Calculated properties

LaBi3Te6 [R3m] by r2SCAN, of the electrons alone, at long wavelengths => optical birefringence 0.926, RI 4.242
CuGaS4Zn2 [I-42m, no. 121] by r2SCANh, of the electrons alone, at long wavelengths => optical birefringence 0.018, RI 2.412
InPO4 [Pnma] by HSE06, of the electrons alone, at long wavelengths => optical birefringence 0.016, RI 1.703 [expt.: InPO4 (orthorhombic, Cmcm): refractive index 1.623 (greatest principal value)]
LiNbO2 [P63/mmc] by r2SCANh, of the electrons alone, at long wavelengths => optical birefringence 1.332, RI 2.842
AgGaMg2S4 [I-42m, no. 121] by r2SCANh, of the electrons alone, at long wavelengths => optical birefringence 0.054, RI 2.139
AcAlO3 [Pm-3m, no. 221] by r2SCAN, of the electrons alone, at long wavelengths => optical birefringence 0.000, RI 2.034
bismuth zinc oxyborate [Pba2, no. 32] by r2SCAN, of the electrons alone, at long wavelengths => optical birefringence 0.069, RI 2.067
Ba2OTe [P4/nmm, no. 129] by HSEsol, of the electrons alone, at long wavelengths => optical birefringence 0.074, RI 2.194
BiNbO4 [Pnna] by r2SCANh, of the electrons alone, at long wavelengths => optical birefringence 0.065, RI 2.282
ordered Ga0.75Al0.25N [Cm, no. 8] by r2SCAN, of the electrons alone, at long wavelengths => optical birefringence 0.035, RI 2.254
K2S2Se [Cmc2_1, no. 36] by r2SCAN, of the electrons alone, at long wavelengths => optical birefringence 0.581, RI 2.138
Ga2SiTe [I-42d] by HSE06, of the electrons alone, at long wavelengths => optical birefringence 0.032, RI 3.394